Calculated properties

* LiPaNS in R-3m: r²SCAN shortest Pa–N distance 2.25 angstrom, shortest Li–S distance 2.39 angstrom
* cubic LiCa$_{2}$CoH$_{6}$ in Fm-3m: r²SCAN shortest Co–H distance 1.71 angstrom, shortest Li–H distance 1.86 angstrom, shortest Ca–H distance 2.53 angstrom
* monoclinic C$_{13}$H$_{13}$NO$_{3}$S in P2$_{1}$: r2SCAN+rVV10 shortest H–N distance 1.02 angstrom, shortest C–H distance 1.08 angstrom, shortest C–O distance 1.38 angstrom, C–C nearest-neighbor distance 1.39 angstrom, shortest O–S distance 1.44 angstrom
* orthorhombic Hf$_{11}$Ni$_{4}$Zn$_{9}$ in Cmmm: r²SCAN shortest Hf–Ni distance 2.54 angstrom, Zn–Zn nearest-neighbor distance 2.69 angstrom, shortest Ni–Zn distance 2.70 angstrom, shortest Hf–Zn distance 2.80 angstrom
* ZrCu6Al6 in Immm: r²SCAN Cu–Cu nearest-neighbor distance 2.47 angstrom, shortest Cu–Al distance 2.51 angstrom, shortest Zr–Al distance 2.89 angstrom
* orthorhombic HfMoGa in Imma: r²SCAN Mo–Mo nearest-neighbor distance 2.62 angstrom, Ga–Ga nearest-neighbor distance 2.63 angstrom, shortest Hf–Mo distance 3.06 angstrom
* cubic YMgPtZn in F-43m: r²SCAN shortest Mg–Pt distance 2.92 angstrom, shortest Y–Zn distance 2.92 angstrom
* triclinic C$_{18}$H$_{28}$CuF$_{2}$N$_{4}$O$_{6}$ in P-1: r2SCAN+rVV10 shortest N–Cu distance 2.01 angstrom
* tetragonal K$_{5}$Nb(CN)$_{8}$ in I-4: r²SCAN shortest C–N distance 1.17 angstrom, shortest Nb–C distance 2.23 angstrom, shortest K–N distance 2.82 angstrom
* orthorhombic K$_{2}$PbBr$_{4}$ in Cmmm: r2SCAN+rVV10 shortest Pb–Br distance 3.03 angstrom, shortest K–Br distance 3.25 angstrom
* cubic MnCoIrSi in F-43m: r²SCAN shortest Co–Si distance 2.52 angstrom, shortest Mn–Co distance 2.52 angstrom, shortest Mn–Ir distance 2.52 angstrom
* monoclinic SrNiF$_{5}$ in P2$_{1}$/c: r2SCAN+U shortest Ni–F distance 1.78 angstrom, shortest Sr–F distance 2.50 angstrom